First-principles data

| formula | space group | functional | remark | energy of mixing from BeSe and CdSe in the F-43m structure [meV/atom] |
|---|---|---|---|---|
| BeCdSe$_{2}$ | No. 115 | LAK | doubtful: the cell and its end members may not have kept one structure | 97.42 |